According to optB86b-vdW, a HfSSe (Se-Hf-S from the bottom) on HfS2 bilayer sliding from AbC AbC to AbC BcA stacking (sites lettered from the bottom, anions in capitals, strained to a common lattice) (remark: not checked against measurements; sensitive to the choice of valence shells) has an interlayer binding energy for AbC AbC stacking of 22.22 meV/Å^2, an Eb for sliding from AbC AbC stacking of 29.33 meV per unit cell, an area-normalized sliding barrier from AbC AbC stacking of 2.556 meV/Å^2, a sliding barrier relative to AbC BcA stacking of 3.40 meV per unit cell and a maximum lateral shear stress between the layers, starting from AbC AbC stacking of 487 MPa.

According to rev-vdW-DF2, an AbbA-BccB-CaaC-AbbA-BccB-stacked 5-layer GaS (sites lettered from the bottom, anions in capitals) (remark: not checked against measurements; this method probably binds layers somewhat too strongly) has an interlayer adhesion energy per interface of 15.92 meV/Å^2.

At the optB86b-vdW level, a 4-layer stack of BN in Ab Bc Cb Ba stacking (sites lettered from the bottom, anions in capitals) (remark: not checked against measurements; this method probably binds layers somewhat too strongly) shows an interlayer adhesion energy per interface of 25.27 meV/Å^2.

According to rev-vdW-DF2, the interlayer sliding transition AbC AbC → AbC BcA in parallel bilayer HfS2 (sites lettered from the bottom, anions in capitals) (remark: not checked against measurements; this method probably binds layers somewhat too strongly) has an interlayer binding energy for AbC AbC stacking of 19.09 meV/Å^2, an Eb for sliding from AbC AbC stacking of 29.06 meV per unit cell, an area-normalized sliding barrier from AbC AbC stacking of 2.565 meV/Å^2 and a sliding barrier relative to AbC BcA stacking of 2.90 meV per unit cell.

According to rev-vdW-DF2, 6-layer WS2 in the AbA/BcB/AbA/BcB/CaC/AbA stacking order (sites lettered from the bottom, anions in capitals) (remark: not checked against measurements; this method probably binds layers somewhat too strongly) has an interlayer adhesion energy per interface of 22.58 meV/Å^2.

At the optB86b-vdW level, the 2D heterojunction of monolayer BN and polar α-In2Se3-structured monolayer Al2Se3 (√7×√7 on √3×√3 cells, rotated by 11°, the polar layer strained to fit, the polar layer's dipole towards BN, which lies on its fourfold side) (remark: not checked against measurements; sensitive to the choice of valence shells) shows a binding energy per area between adjacent layers of 18.14 meV/Å^2 and a spacing of the atomic planes bounding the van der Waals gap of 3.470 Å.

According to DFT-LDA, a bilayer of GaSe-type GaInS2 (S-Ga-In-S from the bottom) on PtSe2 sliding from AbC AccA to AbC BaaB stacking (sites lettered from the bottom, anions in capitals, strained to a common lattice) (remark: not checked against measurements; the LDA lacks long-range dispersion) has an interlayer binding energy (in AbC BaaB stacking) of 11.16 meV/Å².

At the optB86b-vdW level, a stack of 5 MoS2 monolayers in AbA BcB CaC BcB CaC order (sites lettered from the bottom, anions in capitals) (remark: not checked against measurements; this method probably binds layers somewhat too strongly) shows an interlayer adhesion energy per interface of 25.23 meV/Å^2.

At the rev-vdW-DF2 level, an antiparallel heterobilayer of SnS2 on ZrS2 undergoing interlayer sliding from AbC AcB to AbC BaC (sites lettered from the bottom, anions in capitals, strained to a common lattice) (remark: not checked against measurements; this method probably binds layers somewhat too strongly) shows an E_bind in the AbC AcB configuration of 18.05 meV/Å^2, an energy barrier to interlayer sliding away from AbC AcB stacking of 21.95 meV per unit cell, a sliding barrier per unit area out of AbC AcB stacking of 1.885 meV/Å^2 and an energy barrier to interlayer sliding away from AbC BaC stacking of 7.77 meV per unit cell.

At the optB86b-vdW level, a PtSSe (Se-Pt-S from the bottom) on PtS2 bilayer sliding from AbC AbC to AbC BcA stacking (sites lettered from the bottom, anions in capitals, strained to a common lattice) (remark: not checked against measurements; sensitive to the choice of valence shells) shows an interlayer binding energy for AbC AbC stacking of 24.01 meV/Å^2, an Eb for sliding from AbC AbC stacking of 39.36 meV per unit cell, an area-normalized sliding barrier from AbC AbC stacking of 3.543 meV/Å^2, a sliding barrier relative to AbC BcA stacking of 10.24 meV per unit cell and a maximum lateral shear stress between the layers, starting from AbC AbC stacking of 848 MPa.

According to rev-vdW-DF2, a 3-layer stack of MoSi2N4 in AbBcBbA BcCaCcB AbBcBbA stacking (sites lettered from the bottom, anions in capitals) (remark: not checked against measurements; this method probably binds layers somewhat too strongly) has an interlayer adhesion energy per interface of 22.91 meV/Å^2.

According to DFT-LDA, a SnSSe (S-Sn-Se from the bottom) on HfSe2 bilayer sliding from AbC AbC to AbC BcA stacking (sites lettered from the bottom, anions in capitals, strained to a common lattice) (remark: not checked against measurements; rough, as the gap is nearly or fully closed; the LDA lacks long-range dispersion) has an interlayer binding energy for AbC AbC stacking of 13.09 meV/Å^2.